GGA-PBE predicts that trigonal ordered In0.5Ga0.5As (P3m1, no. 156) (-1.5% biaxial strain in the (0001) plane, other dimensions held) has a mean nearest-neighbor separation of 2.521 Å, a distance from arsenic to the closest atom in its first coordination shell of 2.480 Å and a longest As bond length in the first coordination shell of 2.664 Å.
GGA-PBEsol gives Ti2SnO6 (C2) (on the lattice of SnGe2O6) a mean nearest-neighbor separation of 1.815 Å and an average Ti-site bond length (4 nearest neighbors) of 1.807 Å.
GGA-PBE gives a 2D form of HfZrNbSe6 (-0.75% biaxial strain in its plane) a mean nearest-neighbor separation of 2.642 Å, an out-of-plane distance between the outermost atoms of 3.258 Å, a distance from zirconium to the closest atom in its first coordination shell of 2.691 Å and a longest Zr bond length in the first coordination shell of 2.691 Å.
GGA-PBEsol gives w-boron nitride (P63mc, no. 186) (+1.5% biaxial strain in the (0001) plane, other dimensions held) a mean nearest-neighbor separation of 1.576 Å, a distance from nitrogen to the closest atom in its first coordination shell of 1.576 Å and a longest N bond length in the first coordination shell of 1.580 Å.